Within r2SCAN+rVV10, N substituting for O (site 1 of 4) in CoP2O7 (C2) (1 in 21) is found to have a computed energy separation between the highest filled and lowest empty states of 0.215 eV.

A neutral Ge vacancy (site 12 of 14) in Ge7Si (Pm) (64-atom cell) was studied in PBEsol, where its computed energy separation between the highest filled and lowest empty states equals 0.000 eV.

Within AM05, AlGa$_5$As$_4$Sb$_2$ (P3m1) is found to have a computed energy separation between the highest filled and lowest empty states of 0.000 eV.

Sc2GeSe4 (R3m) was studied in LDA, where its computed energy separation between the highest filled and lowest empty states equals 0.000 eV.

Within SCAN+rVV10, Ag$_{i}$ (q = 0) in SnCdAg$_2$S$_4$ (Pm) (supercell of 32 atoms) is found to have a computed energy separation between the highest filled and lowest empty states of 0.000 eV.

Within HSE06, a neutral N vacancy (site 2 of 5) in Ga7AlN5P3 (Pm) (32-atom cell) is found to have a computed energy separation between the highest filled and lowest empty states of 0.000 eV.

A neutral Ge vacancy in SnGeSi10 (P3m1) (48-atom cell) was studied in HSE06, where its computed energy separation between the highest filled and lowest empty states equals 0.000 eV.

A neutral U vacancy in UCaO4 (R-3m) (24-atom cell) was studied in TASK, where its computed energy separation between the highest filled and lowest empty states equals 0.000 eV.

Within r2SCAN, a neutral Sc vacancy in ScAsS (P4/nmm) (48-atom cell) is found to have a computed energy separation between the highest filled and lowest empty states of 0.000 eV.

I substituting for Se in stannite Cu2CdGeSe4 (I-42m) (1 in 16) was studied in PBEsol+D3(BJ), where its computed energy separation between the highest filled and lowest empty states equals 0.000 eV.

V$_{F}$ (q = 0) in IrFr$_3$F$_6$ (Fm$\bar{3}$m) (supercell of 30 atoms) was studied in RS-DDH, where its computed energy separation between the highest filled and lowest empty states equals 4.303 eV and its net μ$_{spin}$ per cell equals 1 Bohr magnetons.

Al$_2$Ga$_6$NP$_7$ (R3m) was studied in LDA, where its computed energy separation between the highest filled and lowest empty states equals 0.000 eV.

V$_{Sb}$ (q = 0) in K$_4$Ag$_2$SbBi (Amm2) (supercell of 32 atoms) was studied in LDA, where its computed energy separation between the highest filled and lowest empty states equals 0.000 eV.

Within PBEsol+D3, Cd substituting for Cu in CuHg2BSe4 (I-4) (1 in 5) is found to have a computed energy separation between the highest filled and lowest empty states of 0.000 eV.

Within PBEsol, V$_{Sn}$ (q = 0) in SnAl$_2$O$_5$ (Cmcm) (supercell of 48 atoms) is found to have a computed energy separation between the highest filled and lowest empty states of 0.000 eV.

Within HSE06, V$_{Ga}$ (q = 0) (site 2 of 7) in Ga$_7$As$_6$Sb (Cm) (supercell of 42 atoms) (remark: doubtful: the step to a band edge, which was taken from another method's bands, may not hold here) is found to have a computed energy separation between the highest filled and lowest empty states of 0.000 eV.

Ge$_{As}$ (3-fold site) in tetraarsenic triselenide (R$\bar{3}$m) (on 1 of 16 sublattice sites) was studied in BEEF-vdW, where its computed energy separation between the highest filled and lowest empty states equals 0.000 eV.

V$_{Ga}$ (q = 0) in defect stannite zinc gallium selenide (supercell of 35 atoms) was studied in PBE0-1/3, where its computed energy separation between the highest filled and lowest empty states equals 1.268 eV, its net μ$_{spin}$ per cell equals 3 Bohr magnetons and its highest spin moment of any atom equals 0.432 Bohr magnetons.

Nb$_{V}$ in VSrO$_3$ (P2$_1$/m) (on 1 of 6 sublattice sites) was studied in HSEsol, where its computed energy separation between the highest filled and lowest empty states equals 1.441 eV, its net μ$_{spin}$ per cell equals 6 Bohr magnetons and its highest spin moment of any atom equals 1.510 Bohr magnetons.

As$_{S}$ in SnHgAg$_2$S$_2$Se$_2$ (C2) (on 1 of 8 sublattice sites) was studied in LDA, where its computed energy separation between the highest filled and lowest empty states equals 0.000 eV.

Within HSE06, LiPVO$_4$F (P$\bar{1}$) is found to have a computed energy separation between the highest filled and lowest empty states of 3.097 eV and a highest spin moment of any atom of 1.667 Bohr magnetons.

V$_{Li}$ (q = 0) in NbSc$_2$LiN$_4$ (Fmm2) (supercell of 32 atoms) was studied in HISS, where its computed energy separation between the highest filled and lowest empty states equals 0.809 eV and its highest spin moment of any atom equals 0.461 Bohr magnetons.

Within TM, Ag$_6$SiSO$_8$ (I4$_1$/amd) (remark: doubtful: the k-points may have missed a band edge, or a crossing of bands) is found to have a computed energy separation between the highest filled and lowest empty states of 0.132 eV.

Within PBEsol, W$_{Cu}$ in delafossite CuLaO$_2$ (on 1 of 8 sublattice sites) is found to have a computed energy separation between the highest filled and lowest empty states of 0.000 eV.

Ga$_{i}$ (q = 0) in SnGa$_6$ZnN$_8$ (Pm) (supercell of 32 atoms) was studied in LDA, where its computed energy separation between the highest filled and lowest empty states equals 0.000 eV.

Within HSE06, a neutral Cr interstitial in CuGaCr4S8 (F-43m) (28-atom cell) (remark: not the ground state; doubtful: the moment doesn't fit the electron count, so bands are partly filled on this k-mesh) is found to have a computed energy separation between the highest filled and lowest empty states of 0.000 eV, a net μ$_{spin}$ per cell of 29.5 Bohr magnetons and a highest spin moment of any atom of 3.904 Bohr magnetons.

Within HSE06, V$_{Bi}$ (q = 0) (next to 2 Se and 4 Te) in a sheet of Bi$_4$Sb$_2$SeTe$_8$ (supercell of 30 atoms) is found to have a computed energy separation between the highest filled and lowest empty states of 0.000 eV.

Be substituting for Se (site 3 of 3) in HfSe3 (P21/m) (1 in 24) was studied in HSE06+D3(BJ), where its computed energy separation between the highest filled and lowest empty states equals 0.000 eV.

Au$_{Cr}$ (q = 0) in Cr$_4$InAuS$_8$ (F$\bar{4}$3m) (supercell of 28 atoms) was studied in SCAN, where its computed energy separation between the highest filled and lowest empty states equals 0.000 eV.

Within PBEsol, O$_{F}$ (site 3 of 3) in CrSrF$_5$ (C2/c) (on 1 of 20 sublattice sites) is found to have a computed energy separation between the highest filled and lowest empty states of 0.123 eV.

Within HSE06, iron dititanate (Cmcm) is found to have a computed energy separation between the highest filled and lowest empty states of 1.944 eV and a highest spin moment of any atom of 3.550 Bohr magnetons.

Si substituting for Al (site 4 of 4) in InAl2PAs2 (P3m1) (1 in 16) was studied in optB88-vdW (remark: doubtful: the moment doesn't fit the electron count, so bands are partly filled on this k-mesh), where its computed energy separation between the highest filled and lowest empty states equals 0.000 eV.